| Formula | Space group | Case | Method | Result |
|---|---|---|---|---|
| β-AuSe | C2/m | (010)-oriented surface, d_slab = 7.5 Å | DFT-PBE | density of states within about 0.2 eV of the Fermi level 0.489 states/eV per atom |
| HgZnS2 | R3m | (11-20) surface, 5.9 Å film | AM05 | electron affinity 3.72 eV |